With DD-PBE0 on HSE06 geometries, we obtain for the V_B–V_N center in c-boron nitride (+1 charge state, S = 1/2, symmetry close to Cs) a net spin magnetization summed over all B sites of -0.02 electrons and a net spin magnetization summed over all N sites of 1.02 electrons.

With PBEsol on HSE06 geometries, we obtain for B on Si's site next to P on Si's site in α-quartz SiO2 [P3221] (charge -1, spin 1/2, about C1 symmetry) (remark: this charge is never the stable one) a net spin magnetization summed over all B sites of 0.00 electrons, a net spin magnetization summed over all O sites of 0.50 electrons, a net spin magnetization summed over all P sites of 0.48 electrons and a net spin magnetization summed over all Si sites of 0.02 electrons.

With PBEsol on HSE06 geometries, we obtain for the point defect B_C in 3C-silicon carbide (3C polytype, +1 charge state, S = 1, approximately C_3v symmetry) (remark: the ground state is unsure) a net spin magnetization summed over all B sites of 0.46 electrons, a net spin magnetization summed over all C sites of 1.16 electrons and a net spin magnetization summed over all Si sites of 0.38 electrons.

Calculations on the B_Si–P_Si center in β-silicon nitride [P63/m] (q = +1, S = 1/2, approximately C1 symmetry) with PBEsol on HSE06 geometries yield a net spin magnetization summed over all B sites of -0.01 electrons, a net spin magnetization summed over all N sites of 1.00 electrons, a net spin magnetization summed over all P sites of 0.00 electrons and a net spin magnetization summed over all Si sites of 0.01 electrons.